Formula  Case  Theory  Remark  Binding-energy shift of the Hf 4f photoemission peak from its position in the defect-free material [eV]
hafnon (HfO4Si)  fluorine-lanthanum pair (F_O–La_Hf), charge 0, atom: Hf with 7 O at 2.06 to 2.34 Å and 1 F at 2.43 Å, 2.4 Å from the defect  PBEsol ΔSCF on r2SCAN geometries  such values missed their lab check, which had only other elements; the frozen core may make Hf's shifts 10 to 20% too large  0.31